Simulation summary

* Ir3ZnGa2 (P4/mmm): MACE-MPA-0 (machine-learned potential) elastic stiffness c44 91.06 GPa, ν_VRH 0.353, aggregate compressional wave velocity VP 4.640 km/s, S-wave velocity of the polycrystalline material 2.209 km/s, θD from the mean sound velocity 306.5 K
* NaInGeO4 (I-4): MACE-MPA-0 (machine-learned potential) elastic stiffness c44 24.24 GPa, ν_VRH 0.319, aggregate compressional wave velocity VP 4.405 km/s, S-wave velocity of the polycrystalline material 2.270 km/s, θD from the mean sound velocity 294.4 K
* Mg2Si2PSb3 (C2): SevenNet-l3i5 (machine-learned potential) K0 49 GPa
* WC-type niobium(III) nitride (P-6m2), under uniaxial strain of -3% in the [11-20] direction: HSE06 hybrid DFT (remark: without LO-TO splitting) highest Γ-point phonon frequency 576 cm-1